Simulation summary

| Crystal | Symmetry | Functional | B<sub>0</sub> [GPa] | measured |
|---|---|---|---|---|
| Ru<sub>2</sub>CrGe | Fm-3m, no. 225 | r²SCAN | 252 | - |
| C<sub>8</sub>H<sub>10</sub>N<sub>14</sub>O<sub>4</sub> | P-1, no. 2 | r2SCAN+rVV10 | 18 | - |
| TaCo<sub>4</sub>Al<sub>5</sub> | P4/mmm, no. 123 | r²SCAN | 177 | - |
| C<sub>9</sub>H<sub>6</sub>FeO<sub>8</sub> | P-1, no. 2 | r2SCAN+rVV10 | 12 | - |
| CoGaCr<sub>2</sub>O<sub>6</sub> | R3, no. 146 | r2SCAN+U | 227 | - |
| ZrNiRhZn | I-4m2 | r²SCAN | 173 | - |
| FeAl | Imma | r²SCAN | 138 | FeAl (Pm-3m): bulk modulus = 138 GPa (298 K, isothermal) |
| CoIn8 | P-62m | r²SCAN | 48 | - |
| CaGa<sub>2</sub>S<sub>4</sub> | Cccm, no. 66 | r²SCAN | 44 | - |
| Ta<sub>2</sub>AlC | R3m, no. 160 | r²SCAN | 207 | Ta2AlC (MAX phase, P63/mmc): bulk modulus = 251 GPa |
| Cu2Si | P-62m | r²SCAN | 151 | - |
| NiPd<sub>4</sub>Pt | C2/m, no. 12 | r²SCAN | 193 | - |
| LaPdBN | P4/nmm, no. 129 | r²SCAN | 151 | - |
| VW<sub>8</sub> | I4/mmm, no. 139 | r²SCAN | 306 | - |
| Cu<sub>4</sub>NiSi<sub>2</sub>S<sub>7</sub> | P1, no. 1 | r²SCAN | 88 | - |
| Sc<sub>3</sub>Pd<sub>2</sub>Al<sub>4</sub> | C2/m, no. 12 | r²SCAN | 104 | - |